{"compound": "AgMnP2Se6", "space_group": "#5", "method": "r2SCAN+rVV10", "field gradient Vzz (Ag) [×10²¹ V/m²]": -1.30, "field gradient's asymmetry (Ag)": 0.21, "field gradient Vzz (Mn) [×10²¹ V/m²]": -1.32, "field gradient's asymmetry (Mn)": 0.27, "quadrupole coupling size (Mn) [MHz]": 10.5, "highest NQR line (Mn) [MHz]": 3.12}